We ran r2SCAN0 on a neutral Ra vacancy (V<sub>Ra</sub>) in IrRaNaH<sub>6</sub> (F-43m) (36-atom cell) and found that its calculated widest band gap in the vicinity of the Fermi level is 2.858 eV, its calculated HOMO-LUMO energy gap ΔE<sub>HL</sub> is 0.000 eV, its total spin magnetic moment of the cell is 2 Bohr magnetons and its maximum site-projected spin moment is 0.414 Bohr magnetons.